First-principles data

Formula & Space group & System & Method & Remark & Principal ¹⁷⁷Hf hyperfine value (smallest in size) [MHz] & Principal ¹⁷⁷Hf hyperfine value (middle in size) [MHz] & Principal ¹⁷⁷Hf hyperfine value (largest in size) [MHz] \\
\hline
monoclinic HfO2 & P21/c & B on Hf's site, charge +1, spin 1, about C1 symmetry, nucleus: Hf with 7 O at 2.03 to 2.25 Å, 6.3 Å from the atom with the most spin & HSE06 & a lower, rearranged state exists; the isotropic part lacks core polarization & 13.0 & 13.2 & 20.5 \\